Simulation summary

We ran RPBE//rev-vdW-DF2 on CF(ads) on O-precovered Ru(0001) with an O areal density of 9.8 × 10^14 cm⁻² (lateral cell area: 1.02 nm²) (remark: the same calculation in rev-vdW-DF2 missed its lab check on clean surfaces) and found that its formation energy (gas-phase references: CH4, HF, H2) is 2.36 eV and its E_ads − E_ads(clean surface), positive if weaker is 0.79 eV.
We ran DD-RSH-CAM on an interstitial Cl atom (Cl_i) in BiSbTe3 (space group P2/m) (ordered alloy) (remark: a lower state may be missing; this method missed its lab check) and found that its most positive stable charge is 1 e and its lowest stable charge state q is -1 e.